Simulation summary

crystal, space group, method, computed Eg [eV]
ordered Mg0.25Cd0.25Zn0.5Se0.75S0.25, "Cm, monoclinic", HSE06, 2.48